{"formula": "AgRh3Zn4", "sg": "P4/mmm, No. 123", "xc": "r²SCAN", "mean interband ε″ (800–2500 nm)": 27}
{"formula": "Ca2PPt6", "sg": "C2/m, No. 12", "xc": "r²SCAN", "mean interband ε″ (800–2500 nm)": 39}
{"formula": "ordered HfSb0.5As0.5", "sg": "P6_3/mmc, No. 194", "xc": "r²SCAN", "mean interband ε″ (800–2500 nm)": 34}
{"formula": "Ga2Ir", "sg": "Pnma, No. 62", "xc": "r²SCAN", "mean interband ε″ (800–2500 nm)": 7.8}
{"formula": "Au4Ba3Sb2", "sg": "C2/m, No. 12", "xc": "r2SCAN+rVV10", "mean interband ε″ (800–2500 nm)": 9.1}
{"formula": "Ca4GaSn", "sg": "C2/c", "xc": "r²SCAN", "mean interband ε″ (800–2500 nm)": 20}
{"formula": "CuAg2", "sg": "P4/nmm", "xc": "r²SCAN", "mean interband ε″ (800–2500 nm)": 5.5}
{"formula": "VW", "sg": "P4/nmm", "xc": "r²SCAN", "mean interband ε″ (800–2500 nm)": 30}